DFT results

| compound | space group | case | method | remark | result |
|---|---|---|---|---|---|
| cubic SrLa2O4 | Fd-3m, cubic | O vacancy | r2SCAN with HSE06 band edges | further charges may be stable | double donor level (1+/2+) above E_v 2.81 eV; double donor level (1+/2+) below E_c 2.33 eV; donor level (0/1+) above E_v 4.12 eV; donor level (0/1+) below E_c 1.02 eV |
| ZrSnS3 | Pnma | Al on Zr's site | r2SCAN+rVV10 with HSE06 band edges | - | acceptor level (1−/0) above E_v 0.02 eV; acceptor level (1−/0) below E_c 1.51 eV |
| monoclinic LaInGeS4 | P2_1, monoclinic | Sn-for-In substitution | hybrid DFT (HSE06) | - | transition level (1−/1+) above E_v 1.44 eV; transition level (1−/1+) below E_c 0.73 eV |
| tetragonal LiGeBO4 | I-4, tetragonal | Be-for-B substitution | hybrid DFT (HSE06) | - | acceptor level (1−/0) above E_v 1.54 eV; acceptor level (1−/0) below E_c 5.25 eV |